Simulation summary

DFT-r2SCAN predicts that SnCd2Th (No. 123) has a N(E_F) with SOC of 0.49 per eV per atom. DFT-r2SCAN predicts that Al3Ru2NiZr2Hf (No. 38) has a N(E_F) with SOC of 0.60 per eV per atom and a cohesive energy with SOC of 5.66 eV atom⁻¹. DFT-r2SCAN gives Am3K2O6 (No. 12) a N(E_F) with SOC of 0.27 per eV per atom. DFT-r2SCAN predicts that OsPdBa2O6 (No. 12) has a N(E_F) with SOC of 0.06 per eV per atom. r2SCAN+rVV10 gives ZrCuTlTe2S (No. 63) a N(E_F) with SOC of 0.02 per eV per atom. DFT-r2SCAN predicts that Pt2VNb (No. 65) has a N(E_F) with SOC of 0.61 per eV per atom and a cohesive energy with SOC of 5.96 eV atom⁻¹. DFT-r2SCAN predicts that Cu2FrF6 (No. 141) has a N(E_F) with SOC of 0.11 per eV per atom. DFT-r2SCAN gives IrRuMgO6 (No. 163) a N(E_F) with SOC of 0.39 per eV per atom and a cohesive energy with SOC of 4.84 eV atom⁻¹. r2SCAN+rVV10 predicts that Tl3Cr2NpSe6 (C2/m) has a N(E_F) with SOC of 0.35 per eV per atom. DFT-r2SCAN predicts that Al2MnU (No. 63) has a N(E_F) with SOC of 0.86 per eV per atom. r2SCAN+rVV10 predicts that SnBa2GeTe5 (No. 36) has a N(E_F) with SOC of 0.17 per eV per atom. DFT-r2SCAN predicts that Sn3Ir2RuMg3 (No. 189) has a N(E_F) with SOC of 0.45 per eV per atom. DFT-r2SCAN gives GaMoTaC (No. 187) a N(E_F) with SOC of 0.38 per eV per atom. DFT-r2SCAN gives ScHf2Ni4Ge2Si2 (Immm) a N(E_F) with SOC of 0.57 per eV per atom. DFT-r2SCAN gives Al3PtCo2 (No. 123) a N(E_F) with SOC of 0.26 per eV per atom and a cohesive energy with SOC of 4.88 eV atom⁻¹. DFT-r2SCAN predicts that In3Pt2NiSc3 (No. 189) has a N(E_F) with SOC of 0.68 per eV per atom. DFT-r2SCAN gives Ir3PtGa4 (P4/mmm) a N(E_F) with SOC of 0.22 per eV per atom. DFT-r2SCAN predicts that Ta4GeC2P (No. 187) has a N(E_F) with SOC of 0.25 per eV per atom. DFT-r2SCAN predicts that Cu8Pt (No. 139) has a N(E_F) with SOC of 0.29 per eV per atom and a cohesive energy with SOC of 4.10 eV atom⁻¹. DFT-r2SCAN gives In6AuCa (No. 123) a N(E_F) with SOC of 0.28 per eV per atom. r2SCAN+rVV10 gives P2H4I3 (No. 15) a N(E_F) with SOC of 0.04 per eV per atom. DFT-r2SCAN gives Sn2Ca3N2 (No. 139) a N(E_F) with SOC of 0.28 per eV per atom. DFT-r2SCAN gives La3RhAu (Cmcm) a N(E_F) with SOC of 0.85 per eV per atom. r2SCAN+rVV10 gives SnCa2S (No. 166) a N(E_F) with SOC of 0.17 per eV per atom. DFT-r2SCAN predicts that RhAu2Zn6 (C2/m) has a N(E_F) with SOC of 0.23 per eV per atom. DFT-r2SCAN gives Au5Cu4Pt (No. 123) a N(E_F) with SOC of 0.34 per eV per atom. DFT-r2SCAN gives GaCuPtMn (No. 216) a N(E_F) with SOC of 0.32 per eV per atom. DFT-r2SCAN predicts that Sn2RhMg4 (No. 65) has a N(E_F) with SOC of 0.28 per eV per atom. DFT-r2SCAN gives Au3Y4Ge (No. 25) a N(E_F) with SOC of 0.57 per eV per atom. DFT-r2SCAN predicts that SnRhAgS3 (No. 63) has a N(E_F) with SOC of 0.16 per eV per atom. r2SCAN+U predicts that Cu2BiO3 (No. 12) has a N(E_F) with SOC of 0.04 per eV per atom. DFT-r2SCAN predicts that Sn4RhCo (No. 15) has a N(E_F) with SOC of 0.30 per eV per atom.